{"compound": "LaHfN2", "space_group": "R-3m", "method": "DFT (r2SCAN)", "shear modulus G [GPa]": 114, "Young modulus [GPa]": 284}